Calculated properties

Q: What does r2SCAN meta-GGA give for CaSiTeO6 (space group P312) (at 300 K)?
A: The lattice thermal conductivity (a) is 17 W/(m K), the lattice thermal conductivity (b) is 17 W/(m K) and the lattice thermal conductivity (c) is 6.1 W/(m K).